Computed values

Task: estimate the PBEsol+D3(BJ) result for neutral hydrogen at an interstitial site in tetragonal K2Na2SSe in P4mm (supercell of 24 atoms) (remark: doubtful).
Answer: calculated largest eigenvalue gap in the neighborhood of the Fermi level 0.806 eV